1. BaCu6Ge2S8 (space group Pbcm), Ge on Cu's site, site 8e at 0.44 0.59 0.55: r2SCAN with HSE06 band edges emission bandwidth at room temperature for electron capture by a center of charge +1 0.34 eV
2. Ti2Sr5N6 (space group C2/c, No. 15), cobalt atom occupying a titanium lattice site, in the growth that favours it most: r2SCAN with HSE06 band edges (remark: further charges may be stable) formation energy (EF = Eg/2) 1.05 eV
3. Ba5Si2N6 (space group P212121, No. 19), antisite nitrogen on the silicon sublattice, site 4a at 0.19 0.38 0.15: r2SCAN with HSE06 band edges emission bandwidth at room temperature for electron capture by a center of charge 0 0.48 eV
4. YSbSe3 (space group P21/m, No. 11), tellurium atom occupying an antimony lattice site: r2SCAN+rVV10 with HSE06 band edges number of unpaired spins in charge state +1 0.00, number of unpaired spins in charge state 0 1, number of unpaired spins in charge state -1 0.00